First-principles data

MgCu7S6Se2 [P3m1]; PET-MAD-S 1.6 (machine-learned potential); elastic tensor component C44: 14.43 GPa; Poisson's ratio from the Hill-averaged bulk and shear moduli: 0.394; polycrystalline P-wave velocity: 4.845 km s⁻¹; shear sound speed (polycrystalline): 2.026 km s⁻¹; θD from elastic constants: 257.8 K
InGa3Al2N6 [Cm], +2% uniaxial strain along [010], other dimensions held; RPBE; hole effective mass mh* harmonically averaged over directions: 0.520 m₀
AlGaIn₂N₄ [Cm, monoclinic], (001) plane strained biaxially by +2.4%; PBEsol; volume: 13.4 Å³/atom
PbSn2SSe2 [P-3m1], -3.6% biaxial strain in the (11-20) plane, other dimensions held; PET-OMat-S (machine-learned potential); lowest Γ-point phonon frequency excluding acoustic modes (imaginary reported as negative): 50.02 cm-1